Computed values

r2SCAN+rVV10 run on Ru(10-10)/LaPd3(100) interface finished: ideal work of separation (W_sep) = 3.84 J m⁻², closest atomic contact across the interface = 2.48 Å, Φ(Ru) − Φ(LaPd3) = -0.0913 eV